Calculations on a HfGa2-type TiAl$_{2}$(001) slab (18.2 Å slab) with r2SCAN+rVV10 yield an average DOS within approximately ±0.2 eV of the Fermi level of 0.425 states/eV per atom.

Calculations on the (100) surface of IrO2 in P42/mnm (6.7 Å film) with GGA-PBEsol yield an average DOS within approximately ±0.2 eV of the Fermi level of 0.781 states/eV per atom.

With LDA, we obtain for the (100) surface of CoNiSi4 in Pmmn (5.6 Å film) an average DOS within approximately ±0.2 eV of the Fermi level of 0.499 states/eV per atom.

Calculations on a TiIrSi$_{2}$(010) slab in Pmc2$_{1}$ (4.6 Å slab) with optB88-vdW yield an average DOS within approximately ±0.2 eV of the Fermi level of 0.720 states/eV per atom.

With GGA-PBEsol, we obtain for the (010) surface of HfTiGe2 in Amm2 (7.6 Å film) an average DOS within approximately ±0.2 eV of the Fermi level of 0.770 states/eV per atom.

Calculations on the (100) surface of Co2NiSi6 in I4/mmm (7.6 Å film) with GGA-PBE yield an average DOS within approximately ±0.2 eV of the Fermi level of 0.536 states/eV per atom.

With GGA-PBEsol, we obtain for a L10 AuCu(110) slab (4.0 Å slab) an average DOS within approximately ±0.2 eV of the Fermi level of 0.301 states/eV per atom.

Calculations on a δ-TiH$_{2}$(111) slab (12.8 Å slab) with LDA yield an average DOS within approximately ±0.2 eV of the Fermi level of 0.734 states/eV per atom.

Calculations on a (10-10) film of Pd3PtTe4 (about 7 Å thick, with Se for the outermost Te) with r2SCAN+D3(BJ)-ATM yield an average DOS within approximately ±0.2 eV of the Fermi level of 0.634 states/eV per atom.

Calculations on the (001) surface of CoWP in Pnma (13.4 Å film) with r2SCAN+rVV10 yield an average DOS within approximately ±0.2 eV of the Fermi level of 0.597 states/eV per atom.

With LDA, we obtain for an ultrathin sheet of MoReS$_{4}$ in Cm (layer count 1) an average DOS within approximately ±0.2 eV of the Fermi level of 0.473 states/eV per atom.

Calculations on the (100) surface of NbO2 in C2/m (12.4 Å film) with LDA yield an average DOS within approximately ±0.2 eV of the Fermi level of 0.395 states/eV per atom.

Calculations on a CaCo$_{2}$P$_{2}$(100) slab in I4/mmm (3.9 Å slab) with GGA-PBE (remark: doubtful) yield an average DOS within approximately ±0.2 eV of the Fermi level of 0.495 states/eV per atom.

Calculations on the (11-20) surface of Li2Si in R-3m (4.3 Å film) with GGA-PBEsol yield an average DOS within approximately ±0.2 eV of the Fermi level of 0.275 states/eV per atom.

With GGA-PBEsol, we obtain for a Co$_{2}$PdNi(110) slab in Pmmm (4.2 Å slab) an average DOS within approximately ±0.2 eV of the Fermi level of 1.248 states/eV per atom, a spin polarisation in the vicinity of the Fermi level of -72.14 % and a largest local magnetic moment (spin contribution) of 1.863 Bohr magnetons.

Calculations on LiVOS in R3m with GGA-PBEsol yield an average DOS within approximately ±0.2 eV of the Fermi level of 0.315 states/eV per atom and a mean carrier speed at the Fermi energy of 2.576 10⁵ m/s.